We ran rev-vdW-DF2 on enolic acetylacetone (acacH) on clean Ir(111) (not dissociated, surface concentration 0.98E14 cm-2) (remark: the same calculation in r2SCAN+rVV10 missed its lab check) and found that its binding energy to the surface (negative if bound) is -1.28 eV.
We ran r2SCAN+rVV10 on CO adsorbed on Ru(0001) bearing a monolayer H overlayer in fcc hollows (not dissociated, surface concentration 0.99E14 cm-2) (remark: not checked against measurements) and found that its binding energy to the surface (negative if bound) is -0.90 eV.
When Rh(acac)(cod) adsorbed on Rh(111) precovered with 5.1 H per nm² (1.57 nm² cell, acac: acetylacetonate, cod: 1,5-cyclooctadiene) is calculated with RPBE//rev-vdW-DF2 (remark: the same calculation in rev-vdW-DF2 missed its lab check on clean surfaces), the ΔE_ads (negative for stable adsorption) is 0.65 eV and the weakening of adsorption relative to the clean surface (positive if weaker) is 0.15 eV.
When acetic acid adsorbed on hydroxylated monoclinic HfO2(001), with 7.6 bridging OH per nm² (not dissociated, surface concentration 0.95E14 cm-2) is calculated with ωB97M-V//r2SCAN+rVV10 (remark: not checked against measurements; at best metastable, as a reacted form is lower in r2SCAN+rVV10), the binding energy to the surface (negative if bound) is -1.33 eV.
We ran rev-vdW-DF2//r2SCAN+rVV10 on adsorbed SiH4 on β-Si3N4(0001) with surface densities of 6.0 nm⁻² OH and 6.0 nm⁻² NH (not dissociated, surface concentration 0.67E14 cm-2) (remark: not checked against measurements; the surface is metastable, as it has a lower form) and found that its binding energy to the surface (negative if bound) is -0.23 eV.
When adsorbed C2H6 on alpha-quartz SiO2(0001), 9.7 geminal SiOH/nm² (not dissociated, surface concentration 0.70E14 cm-2) is calculated with RPBE-D3//r2SCAN+rVV10 (remark: the same calculation in r2SCAN+rVV10 missed its lab check), the binding energy to the surface (negative if bound) is -0.20 eV.
We ran vdW-DF2 on MgCp2 adsorbed on bare RuAl(110) (not dissociated, surface concentration 1.00E14 cm-2) (remark: the same calculation in r2SCAN+rVV10 missed its lab check; partly dissociated, with a bond stretched by over 18%; at best metastable, as a reacted form is lower in r2SCAN+rVV10) and found that its binding energy to the surface (negative if bound) is -0.48 eV.
We ran RPBE//rev-vdW-DF2 on surface-bound Ta(CH3)3Cl2 on aluminum-terminated Al3Ta(110) (remark: the same calculation in rev-vdW-DF2 missed its lab check; an adsorbed state has a lower form, perhaps behind a barrier) and found that its ΔE_ads (negative for stable adsorption) is 0.19 eV and its reaction energy to form it from solid tantalum and gaseous CH4, HCl and H2 is 1.25 eV.